the reaction MoO(NH)(OH)* → MoO(OH)* + NH* on Mo/N-terminated β-Mo2N(001) | optB88-vdW//rev-vdW-DF2 (remark: the same calculation in rev-vdW-DF2 missed its lab check) | ETS − EIS, with the adsorbed reactant as initial state 0.81 eV
reaction AlH(N(CH3)2)2* → AlH(N(CH3)2)* + N(CH3)2* on Al-terminated RuAl(100) | RPBE//rev-vdW-DF2 | ETS − EIS, with the adsorbed reactant as initial state 1.29 eV | apparent activation barrier, referenced to the gas-phase reactant -0.67 eV
elementary step SiHF₂* → SiF₂* + H* at the Ni/Si-terminated (111) surface of NiSi | rev-vdW-DF2 (remark: this method missed its lab check) | ETS − EIS, with the adsorbed reactant as initial state 0.30 eV
elementary step RhO(hfac)* → hfac* + RhO* over Rh(111), hfac: hexafluoroacetylacetonate | r2SCAN+rVV10//rev-vdW-DF2 (remark: the same calculation in rev-vdW-DF2 missed its lab check; the slab's lower magnetic state isn't used) | ETS − EIS, with the adsorbed reactant as initial state 0.73 eV
splitting of chemisorbed CH₂CHCHCH into adsorbed CHCHCHCH and a hydrogen adatom on Si-terminated MoSi₂(112) with the tetragonal structure | RPBE//rev-vdW-DF2 (remark: the surface itself rearranges) | ETS − EIS, with the adsorbed reactant as initial state 1.63 eV
COOH(ads) → CO(ads) + OH(ads) on Al₃Ta(110) with Al termination | r2SCAN+rVV10//rev-vdW-DF2 (remark: the same calculation in rev-vdW-DF2 missed its lab check) | ETS − EIS, with the adsorbed reactant as initial state 0.64 eV
Ir(CH₂CHCH)* → Ir* + CH₂CHCH* on the Si-terminated IrSi(011) surface (b < a < c) | rev-vdW-DF2 (remark: this method missed its lab check; the surface itself rearranges) | ETS − EIS, with the adsorbed reactant as initial state 1.20 eV
bond scission of adsorbed CH₃CCHC(CH)O that gives CH₃CCHC(C)O* and H* on molybdenum (321) | r2SCAN+rVV10//rev-vdW-DF2 (remark: the same calculation in rev-vdW-DF2 missed its lab check) | ETS − EIS, with the adsorbed reactant as initial state 0.36 eV
the reaction WBr4* → WBr3* + Br* on W(110) | RPBE//rev-vdW-DF2 (remark: the barrier may be too low, as DFT didn't follow the whole path; a reactant or product has no intact minimum) | ETS − EIS, with the adsorbed reactant as initial state 0.13 eV
C₂H₄(ads) → 2 CH₂(ads) on NbSi₂(10-12) with Si termination | rev-vdW-DF2 (remark: this method missed its lab check) | ETS − EIS, with the adsorbed reactant as initial state 0.95 eV | apparent activation barrier, referenced to the gas-phase reactant -0.21 eV
elementary step CH₃C(CH)CH₂* → CH₃C(CH)CH* + H* at the Al/Rh-terminated (110) surface of RhAl | rev-vdW-DF2 (remark: this method missed its lab check) | ETS − EIS, with the adsorbed reactant as initial state 0.57 eV
Ta(NH₂)F₄* → Ta(NH)F₄* + H* on the N-terminated ε-TaN(10-11) surface | optB88-vdW//rev-vdW-DF2 (remark: the same calculation in rev-vdW-DF2 missed its lab check) | ETS − EIS, with the adsorbed reactant as initial state 1.45 eV
bond scission of adsorbed CH₃CCHC that gives CH₂CCHC* and H* on ruthenium (10-15) | rev-vdW-DF2 (remark: this method missed its lab check) | ETS − EIS, with the adsorbed reactant as initial state 0.46 eV
reaction SiClI2* → SiI2* + Cl* on Si-terminated ZrSi2(021) (axes c < a < b) | rev-vdW-DF2 (remark: this method missed its lab check; the saddle has no imaginary mode on a rigid slab; the surface itself rearranges; the saddle is mainly another motion than the bond's breaking) | ETS − EIS, with the adsorbed reactant as initial state 0.35 eV
CH₃C(C)C(CH₂)CH₃(a) → CH₃C(C)C(CH)CH₃(a) + H(a) on the (110) face of CsCl-prototype RuSi terminated by both Ru and Si | rev-vdW-DF2 (remark: this method missed its lab check) | ETS − EIS, with the adsorbed reactant as initial state 0.70 eV
CHNH* → HCN* + H* on the Al-terminated Al₃Ti(110) surface | RPBE//rev-vdW-DF2 | ETS − EIS, with the adsorbed reactant as initial state 1.12 eV
SiH₂Cl₂(ads) → SiH₂Cl(ads) + Cl(ads) on TiSi₂(111) (C54 phase, Si termination, Br precoverage 8.8 nm⁻²), lateral cell area: 1.36 nm² | r2SCAN+rVV10//rev-vdW-DF2 (remark: the same calculation in rev-vdW-DF2 missed its lab check on clean surfaces' barriers; the surface itself rearranges; the layer rearranges into a lower form than its reference; the layer has a lower arrangement that the search missed; counts from the reactant's rearranged layer; the top may be too high, as its layer is in a higher form than the reactant's; the search may have missed a lower arrangement of the layer; may include a further rebuilding of the surface; the layer is metastable; only an estimate, as no saddle converged) | ETS − EIS, with the adsorbed reactant as initial state 3.28 eV
CHNH₂* dissociation into NH₂* and CH* on the Co/Si-terminated CoSi₂(110) surface | RPBE//rev-vdW-DF2 | ETS − EIS, with the adsorbed reactant as initial state 1.24 eV
elementary step IrI₃* → IrI₂* + I* at the Al/Ir-terminated (110) surface of IrAl | r2SCAN+rVV10//rev-vdW-DF2 (remark: the same calculation in rev-vdW-DF2 missed its lab check) | ETS − EIS, with the adsorbed reactant as initial state 0.08 eV
reaction Ni(CH3N(CH2)CH2CH(CH3)O)* → Ni* + CH3N(CH2)CH2CH(CH3)O* on Ni-terminated δ-Ni2Si(100) (axes b < a < c) | RPBE//rev-vdW-DF2 (remark: the barrier may be too low, as DFT didn't follow the whole path; DFT didn't follow the whole path) | ETS − EIS, with the adsorbed reactant as initial state 0.98 eV
surface reaction CH₃C(a) → CH₂C(a) + H(a) on the Si termination of TiSi(210) (unit cell axes b < c < a) | rev-vdW-DF2 (remark: this method missed its lab check) | ETS − EIS, with the adsorbed reactant as initial state 0.61 eV
reaction cyclo[CH2CHCHCHCHCH]* → C6H6* + H* on Si-terminated tetragonal WSi2(112) | r2SCAN+rVV10//rev-vdW-DF2 (remark: the same calculation in rev-vdW-DF2 missed its lab check) | ETS − EIS, with the adsorbed reactant as initial state 0.85 eV
CH₃CHCHC(ads) → CH₂CHCHC(ads) + H(ads) on Al-terminated θ-phase CuAl₂(001) | rev-vdW-DF2 (remark: this method missed its lab check) | ETS − EIS, with the adsorbed reactant as initial state 1.22 eV
reaction Ti(CH3CH(CH3)OH)N* → TiN* + CH3CH(CH3)OH* on N/Ti-terminated TiN(100) | optB88-vdW//rev-vdW-DF2 (remark: the same calculation in rev-vdW-DF2 missed its lab check) | ETS − EIS, with the adsorbed reactant as initial state 0.46 eV
AlH₃I* -> AlH₃* + I* on γ-TiAl(110) with Al termination | r2SCAN+rVV10//rev-vdW-DF2 (remark: the same calculation in rev-vdW-DF2 missed its lab check; a bond is so stretched that an adsorbate may be little more than its pieces; the slab's lower magnetic state isn't used) | ETS − EIS, with the adsorbed reactant as initial state 0.62 eV
elementary step CH₃CHCH₂* → CH₂CHCH₂* + H* at the Al/Co-terminated (110) surface of CoAl | optB88-vdW//rev-vdW-DF2 (remark: the same calculation in rev-vdW-DF2 missed its lab check) | ETS − EIS, with the adsorbed reactant as initial state 0.57 eV | apparent activation barrier, referenced to the gas-phase reactant -0.68 eV
elementary step CH₂OH* → HCHO* + H* at the Al/Sc-terminated (111) surface of Al₃Sc | rev-vdW-DF2 (remark: this method missed its lab check) | ETS − EIS, with the adsorbed reactant as initial state 0.57 eV
the reaction Sc(Cp)* → Sc* + (Cp)* on Sc/Si-terminated ScSi(010) (axes c < a < b) | r2SCAN+rVV10//rev-vdW-DF2 (remark: the same calculation in rev-vdW-DF2 missed its lab check; the program warned about an electronic state; DFT didn't follow the whole path) | ETS − EIS, with the adsorbed reactant as initial state 1.42 eV
SiI₃CH₃* dissociation into CH₃* and SiI₃* on Cu(111) | r2SCAN+rVV10//rev-vdW-DF2 (remark: the same calculation in rev-vdW-DF2 missed its lab check; the path may rise further; only an estimate, as no saddle converged; further bonds break past the saddle) | ETS − EIS, with the adsorbed reactant as initial state 0.05 eV | apparent activation barrier, referenced to the gas-phase reactant -1.09 eV
dissociation of adsorbed CH₃CH₂CH₂ into adsorbed CH₃CHCH₂ and an adsorbed H atom on Si-terminated PtSi(011) (axes b < a < c) | r2SCAN+rVV10//rev-vdW-DF2 (remark: the same calculation in rev-vdW-DF2 missed its lab check) | ETS − EIS, with the adsorbed reactant as initial state 1.31 eV
the reaction NiI* → Ni* + I* on Ni(111) | r2SCAN+rVV10//rev-vdW-DF2 (remark: the same calculation in rev-vdW-DF2 missed its lab check) | ETS − EIS, with the adsorbed reactant as initial state 0.13 eV
SiH₃OH(ads) → SiH₃(ads) + OH(ads) on Mo₃Si(110) with Si termination | rev-vdW-DF2 (remark: this method missed its lab check) | ETS − EIS, with the adsorbed reactant as initial state 0.32 eV | apparent activation barrier, referenced to the gas-phase reactant -1.25 eV